DFT results

ordered MgGa₀.₅Al₀.₅InO₄ [No. 8]
functional: HSE06
absorption edge at α = 10 μm⁻¹: 5.385 eV
spectral reflectance at 589 nm: 7.896 %
refractive index at 589 nm: 1.782
extinction coefficient k at 589 nm: 0.000
refractive index at 193 nm: 1.963
extinction coefficient k at 193 nm: 0.287

HfTeSCl₂ [No. 8]
functional: r²SCAN+D3(BJ)
absorption edge at α = 10 μm⁻¹: 1.928 eV
spectral reflectance at 589 nm: 27.42 %
refractive index at 589 nm: 2.964
extinction coefficient k at 589 nm: 0.788
refractive index at 193 nm: 1.927
extinction coefficient k at 193 nm: 1.011

SrCaZnS₃ [No. 63]
functional: r2SCAN
absorption edge at α = 10 μm⁻¹: 4.181 eV
spectral reflectance at 589 nm: 16.47 %
refractive index at 589 nm: 2.366
extinction coefficient k at 589 nm: 0.000
refractive index at 193 nm: 2.279
extinction coefficient k at 193 nm: 1.658

KAlS₂ [No. 15]
functional: PBEsol
absorption edge at α = 10 μm⁻¹: 4.423 eV
spectral reflectance at 589 nm: 13.28 %
refractive index at 589 nm: 2.147
extinction coefficient k at 589 nm: 0.000
refractive index at 193 nm: 2.549
extinction coefficient k at 193 nm: 1.400

Mg2AgGaSeS3 [Cm]
functional: HSE06
absorption edge at α = 10 μm⁻¹: 4.141 eV
spectral reflectance at 589 nm: 14.78 %
refractive index at 589 nm: 2.249
extinction coefficient k at 589 nm: 0.000
refractive index at 193 nm: 2.642
extinction coefficient k at 193 nm: 1.010

zinc diarsenide (ZnAs₂) [No. 33]
functional: HSE06
absorption edge at α = 10 μm⁻¹: 2.273 eV
spectral reflectance at 589 nm: 35.84 %
refractive index at 589 nm: 3.981
extinction coefficient k at 589 nm: 0.096
refractive index at 193 nm: 1.774
extinction coefficient k at 193 nm: 2.629

Cu2CdGeSeS3 [Cm]
functional: HSE06
absorption edge at α = 10 μm⁻¹: 2.435 eV
spectral reflectance at 589 nm: 25.51 %
refractive index at 589 nm: 3.013
extinction coefficient k at 589 nm: 0.273
refractive index at 193 nm: 2.633
extinction coefficient k at 193 nm: 1.567

Ba2Sr2SnS5 [Cm]
functional: LDA
absorption edge at α = 10 μm⁻¹: 1.664 eV
refractive index at 589 nm: 2.387
refractive index at 193 nm: 1.896
extinction coefficient k at 193 nm: 1.591

Ag₂CdSnTe₂SSe [No. 1]
functional: TASK
absorption edge at α = 10 μm⁻¹: 1.898 eV
spectral reflectance at 589 nm: 24.04 %
refractive index at 589 nm: 2.772
extinction coefficient k at 589 nm: 0.607
refractive index at 193 nm: 2.152
extinction coefficient k at 193 nm: 1.624

TlKS [No. 62]
functional: HSE06
absorption edge at α = 10 μm⁻¹: 3.064 eV
spectral reflectance at 589 nm: 20.29 %
refractive index at 589 nm: 2.639
extinction coefficient k at 589 nm: 0.010
refractive index at 193 nm: 1.019
extinction coefficient k at 193 nm: 1.681

ordered CaPb₂Se₁.₅S₁.₅ [No. 47]
functional: HSE06
absorption edge at α = 10 μm⁻¹: 2.559 eV
spectral reflectance at 589 nm: 31.92 %
refractive index at 589 nm: 3.594
extinction coefficient k at 589 nm: 0.102
refractive index at 193 nm: 1.629
extinction coefficient k at 193 nm: 1.864

silver phosphate (Ag₃PO₄) [No. 161]
functional: HLE16
absorption edge at α = 10 μm⁻¹: 5.001 eV
spectral reflectance at 589 nm: 7.023 %
refractive index at 589 nm: 1.721
extinction coefficient k at 589 nm: 0.000
refractive index at 193 nm: 1.903
extinction coefficient k at 193 nm: 0.342
experiment: Ag3PO4 (cubic, H2_1 type): refractive index 1.975 (at 589 nm)

Mg₄NbSbAs₆ [No. 8]
functional: LAK
absorption edge at α = 10 μm⁻¹: 1.771 eV
spectral reflectance at 589 nm: 36.28 %
refractive index at 589 nm: 3.623
extinction coefficient k at 589 nm: 1.171
refractive index at 193 nm: 1.695
extinction coefficient k at 193 nm: 1.957

B₄As₃P [No. 215]
functional: r²SCANh
absorption edge at α = 10 μm⁻¹: 4.039 eV
spectral reflectance at 589 nm: 26.12 %
refractive index at 589 nm: 3.091
extinction coefficient k at 589 nm: 0.005
refractive index at 193 nm: 5.088
extinction coefficient k at 193 nm: 3.631

In₃GaScAlP₆ [No. 5]
functional: HSE06
absorption edge at α = 10 μm⁻¹: 3.065 eV
spectral reflectance at 589 nm: 26.78 %
refractive index at 589 nm: 3.145
extinction coefficient k at 589 nm: 0.000
refractive index at 193 nm: 2.076
extinction coefficient k at 193 nm: 2.313

MgGaAlS3Se [Cm]
functional: WC
absorption edge at α = 10 μm⁻¹: 3.289 eV
spectral reflectance at 589 nm: 21.11 %
refractive index at 589 nm: 2.700
extinction coefficient k at 589 nm: 0.006
refractive index at 193 nm: 2.332
extinction coefficient k at 193 nm: 2.011

LiHfRhPb [No. 216]
functional: LAK
absorption edge at α = 10 μm⁻¹: 1.621 eV
spectral reflectance at 589 nm: 49.42 %
refractive index at 589 nm: 5.446
extinction coefficient k at 589 nm: 1.232
refractive index at 193 nm: 0.908
extinction coefficient k at 193 nm: 2.394

Cs₂LiAgBr₃Cl [No. 99]
functional: PBEsol
absorption edge at α = 10 μm⁻¹: 3.892 eV
spectral reflectance at 589 nm: 10.68 %
refractive index at 589 nm: 1.971
extinction coefficient k at 589 nm: 0.000
refractive index at 193 nm: 2.386
extinction coefficient k at 193 nm: 0.950

BaSrMgH₆ [No. 156]
functional: PBEsol
absorption edge at α = 10 μm⁻¹: 3.346 eV
spectral reflectance at 589 nm: 17.99 %
refractive index at 589 nm: 2.473
extinction coefficient k at 589 nm: 0.000
refractive index at 193 nm: 1.658
extinction coefficient k at 193 nm: 1.652

In2S3 [Cc]
functional: TASK
absorption edge at α = 10 μm⁻¹: 3.829 eV
spectral reflectance at 589 nm: 15.52 %
refractive index at 589 nm: 2.300
extinction coefficient k at 589 nm: 0.000
refractive index at 193 nm: 2.365
extinction coefficient k at 193 nm: 1.317
experiment: In2S3 (γ, P-3m1): refractive index 3.06 (300 K, As-doped)

BaSrAgSb [F-43m]
functional: HSE06
absorption edge at α = 10 μm⁻¹: 0.826 eV
spectral reflectance at 589 nm: 35.46 %
refractive index at 589 nm: 2.773
extinction coefficient k at 589 nm: 1.718
refractive index at 193 nm: 0.792
extinction coefficient k at 193 nm: 1.528

Sn₂Pb₃STe₄ [No. 44]
functional: HSE06
absorption edge at α = 10 μm⁻¹: 1.314 eV
spectral reflectance at 589 nm: 61.13 %
refractive index at 589 nm: 5.481
extinction coefficient k at 589 nm: 3.795
refractive index at 193 nm: 1.316
extinction coefficient k at 193 nm: 1.658

BaSnS₃ [No. 12]
functional: mBJ
absorption edge at α = 10 μm⁻¹: 3.419 eV
spectral reflectance at 589 nm: 15.56 %
refractive index at 589 nm: 2.303
extinction coefficient k at 589 nm: 0.000
refractive index at 193 nm: 2.465
extinction coefficient k at 193 nm: 1.541

Mn₃WO₆ [No. 148]
functional: PBEsol
remark: not the ground state
absorption edge at α = 10 μm⁻¹: 0.957 eV
refractive index at 589 nm: 1.882
refractive index at 193 nm: 2.054

HfGe3O8 [P2]
functional: r2SCAN
absorption edge at α = 10 μm⁻¹: 5.036 eV
spectral reflectance at 589 nm: 12.31 %
refractive index at 589 nm: 2.081
extinction coefficient k at 589 nm: 0.000
refractive index at 193 nm: 2.542
extinction coefficient k at 193 nm: 0.514

strontium stannate (SrSnO₃) [No. 74], barium at the strontium position (Ba_Sr), 25% Ba
functional: LDA
absorption edge at α = 10 μm⁻¹: 3.128 eV
spectral reflectance at 589 nm: 16.78 %
refractive index at 589 nm: 2.382
extinction coefficient k at 589 nm: 0.104
refractive index at 193 nm: 2.483
extinction coefficient k at 193 nm: 0.831

ordered Hf₀.₅Zr₀.₅S₂ [No. 15]
functional: r²SCAN+D3(BJ)
absorption edge at α = 10 μm⁻¹: 2.159 eV
spectral reflectance at 589 nm: 36.23 %
refractive index at 589 nm: 3.999
extinction coefficient k at 589 nm: 0.307
refractive index at 193 nm: 2.427
extinction coefficient k at 193 nm: 1.952

Lu₂SnGeO₇ [No. 74]
functional: PBEsol
absorption edge at α = 10 μm⁻¹: 4.555 eV
spectral reflectance at 589 nm: 14.10 %
refractive index at 589 nm: 2.203
extinction coefficient k at 589 nm: 0.000
refractive index at 193 nm: 2.844
extinction coefficient k at 193 nm: 0.934

Ag₂CdSnTeS₂Se [No. 8]
functional: mBJ
absorption edge at α = 10 μm⁻¹: 2.189 eV
spectral reflectance at 589 nm: 22.70 %
refractive index at 589 nm: 2.759
extinction coefficient k at 589 nm: 0.385
refractive index at 193 nm: 2.082
extinction coefficient k at 193 nm: 1.853

Au2SiO3 [Cc]
functional: evGW0@PBEsol
absorption edge at α = 10 μm⁻¹: 4.107 eV
spectral reflectance at 589 nm: 14.37 %
refractive index at 589 nm: 2.221
extinction coefficient k at 589 nm: 0.000
refractive index at 193 nm: 1.964
extinction coefficient k at 193 nm: 0.989

Zn2SnSe2S2 [P2]
functional: PBEsol
absorption edge at α = 10 μm⁻¹: 2.128 eV
spectral reflectance at 589 nm: 27.97 %
refractive index at 589 nm: 3.174
extinction coefficient k at 589 nm: 0.450
refractive index at 193 nm: 2.210
extinction coefficient k at 193 nm: 2.199

3R-LaCuO₂
functional: PBEsol
absorption edge at α = 10 μm⁻¹: 2.829 eV
spectral reflectance at 589 nm: 18.78 %
refractive index at 589 nm: 2.530
extinction coefficient k at 589 nm: 0.000
refractive index at 193 nm: 2.002
extinction coefficient k at 193 nm: 0.876